Simulation summary

Formula & Space group & Case & Functional & Remark & Result & observed \\
\hline
In$_{3}$GaP$_{2}$Sb$_{2}$ & C2/m & - & r2SCAN meta-GGA & - & density of electronic states g(E) within roughly 0.2 eV on either side of the Fermi level 0.397 states/eV per atom & - \\
AgZnSbO$_{4}$ & I$\bar{4}$ & - & DFT (PBEsol) & - & Voigt–Reuss–Hill shear modulus 9.36 GPa; Young's modulus (Voigt–Reuss–Hill average) 26.57 GPa; elastic tensor component C$_{11}$ 66.36 GPa; elastic tensor component C$_{12}$ 53.34 GPa; elastic tensor component C$_{13}$ 51.88 GPa & - \\
ordered Zr$_{2}$Al$_{0.5}$Ga$_{0.5}$ & I422 & - & HISS & - & density of electronic states g(E) within roughly 0.2 eV on either side of the Fermi level 0.760 states/eV per atom & - \\
Ca$_{3}$AsBrCl$_{2}$ & P4/mmm & using the Ca$_{3}$SbBrCl$_{2}$ cell parameters & DFT-LDA & - & calculated electronic band gap 1.7 eV & - \\
As$_{4}$S$_{5}$ & P2$_{1}$/m & pressure: 1 GPa & HSE06+D3(BJ) & - & min. optical phonon freq. at Γ (imag. as negative) 35.59 cm⁻¹ & - \\
Cu$_{2}$Ga$_{2}$SeTe$_{3}$ & C2 & (001) in-plane biaxial strain of -3.6% & r2SCAN+SOC & - & cell volume per atom 25 A^3/atom & - \\
NaSr2LaTe4 & P2/m & - & HSE06 hybrid DFT & - & cell volume per atom 36 A^3/atom & - \\
In$_{2}$Al$_{2}$PAs$_{3}$ & P$\bar{4}$m2 & (110) in-plane biaxial strain of -1% & PET-MAD-S 1.6+D3(BJ) (machine-learned potential) & without LO-TO splitting & ω$_{max}$(Γ) 383 cm⁻¹ & - \\
Ga3AlAsSb3 & Cm & - & HSE06 hybrid DFT & - & calculated smallest valence-to-conduction band gap at the same k-point 0.755 eV & - \\
ordered Rb$_{0.2}$K$_{0.8}$F & C2/m & - & r2SCAN0 & - & cell volume per atom 19 A^3/atom & - \\
CuSi$_{2}$P$_{3}$ & Imm2 & (100) in-plane biaxial strain of -2% & r2SCAN meta-GGA & without LO-TO splitting & ω$_{max}$(Γ) 548 cm⁻¹ & - \\
TiRu2Al3 & P4/mmm & - & HISS & - & density of electronic states g(E) within roughly 0.2 eV on either side of the Fermi level 0.352 states/eV per atom & - \\
TiV$_{2}$Cu & F$\bar{4}$3m & - & r2SCAN meta-GGA & - & electron-phonon coupling strength λ 0.481; mean free path l$_{e}$ of conduction electrons at room temperature 2.512 nm & - \\
CsK2Ag3Sb2 & R-3m & - & r2SCAN meta-GGA & doubtful & direction-averaged hole mass m$_{h}$ (harmonic mean) 0.562 m₀ & - \\
ZrAl$_{3}$ & R$\bar{3}$m & - & DFT-LDA & - & calculated electronic band gap 0.0 eV & ZrAl3 (tetragonal, I4/mmm): band gap 0 eV (a metal, no gap) \\
MgZr$_{2}$Ir$_{3}$ & P4/mmm & - & HSE06 hybrid DFT & - & cell volume per atom 17 A^3/atom & - \\
Hf$_{2}$ZrTiN$_{4}$ & P3m1 & - & PET-OMAD-S (machine-learned potential) & - & Voigt–Reuss–Hill shear modulus 145.3 GPa; Young's modulus (Voigt–Reuss–Hill average) 364.6 GPa; elastic tensor component C$_{11}$ 455.7 GPa; elastic tensor component C$_{12}$ 157.9 GPa; elastic tensor component C$_{13}$ 126.8 GPa; elastic tensor component C$_{33}$ 497.5 GPa & - \\
GeSe & Cmcm & - & TASK & - & density of electronic states g(E) within roughly 0.2 eV on either side of the Fermi level 0.043 states/eV per atom & - \\
TaRh2B4 & Immm & - & HISS & - & calculated electronic band gap 0.0 eV & - \\
Ag$_{6}$InSn & Fm$\bar{3}$m & - & r2SCAN meta-GGA & - & electron-phonon coupling strength λ 0.399; mean free path l$_{e}$ of conduction electrons at room temperature 12.76 nm & - \\
HgBe$_{3}$S$_{2}$Se$_{2}$ & Pmm2 & (001) in-plane biaxial strain of -1.6% & r2SCAN meta-GGA & - & min. optical phonon freq. at Γ (imag. as negative) 23.81 cm⁻¹; average ε$_{∞}$ 6.369; static refractive index n(0) averaged over directions 2.524 & - \\
Pd$_{2}$Cl$_{5}$F$_{3}$ & Cm & - & MN12-SX & - & calculated electronic band gap 1.7 eV & - \\
rock-salt SnSe & Fm-3m & - & DFT-LDA & - & Voigt–Reuss–Hill shear modulus 32.79 GPa; Young's modulus (Voigt–Reuss–Hill average) 83.93 GPa; elastic tensor component C$_{11}$ 159.8 GPa; elastic tensor component C$_{12}$ 15.46 GPa; elastic tensor component C$_{44}$ 18.10 GPa; Hill-averaged Poisson ratio 0.280 & SnSe (Pnma): shear modulus 9.7 GPa (ultrasonic pulse echo), Young's modulus 26.4 GPa (ultrasonic pulse echo), Poisson's ratio 0.37 (ultrasonic pulse echo) \\
Na3Li3TePo2 & Imm2 & - & DFT (PBEsol) & - & average ε$_{∞}$ 5.220; static refractive index n(0) averaged over directions 2.285 & - \\
TaNbAsP & Pc & - & DFT (PBEsol) & - & cell volume per atom 16 A^3/atom & - \\
half-Heusler HfRhAs & F-43m & - & r2SCAN meta-GGA & - & cell volume per atom 18 A^3/atom & - \\
YInS$_{2}$ & R$\bar{3}$m & - & optB88-vdW & - & direction-averaged hole mass m$_{h}$ (harmonic mean) 0.310 m₀; Voigt–Reuss–Hill shear modulus 26.43 GPa; Young's modulus (Voigt–Reuss–Hill average) 66.88 GPa; elastic tensor component C$_{11}$ 87.14 GPa; elastic tensor component C$_{12}$ 24.04 GPa & - \\
LaCu$_{2}$Ga$_{3}$ & P6/mmm & - & LDA (VWN) & - & density of electronic states g(E) within roughly 0.2 eV on either side of the Fermi level 0.317 states/eV per atom & - \\
Ti$_{3}$S$_{3}$Se$_{2}$Te & R3 & pressure: 1 GPa & r2SCAN+D3(BJ) & - & volumetric change -2.799 % & - \\
SrLu$_{2}$S$_{2}$H$_{4}$ & I4/mmm & +0.5% strain applied along the [100] axis & r2SCAN+D3(BJ) & - & elastic strain energy 0.169 meV per atom; applied uniaxial stress (σ > 0 for tension) 0.753 GPa & - \\
MgCd3Zn2O6 & P3m1 & - & HSE06 hybrid DFT & doubtful: it includes the strain energy of another functional's geometry & heat of formation -1.4 eV/atom & - \\
CrFe$_{4}$Co & F$\bar{4}$3m & using the CrFe$_{4}$Pd cell parameters & HSEsol & - & net magnetic moment μ 2.8 μB/atom & - \\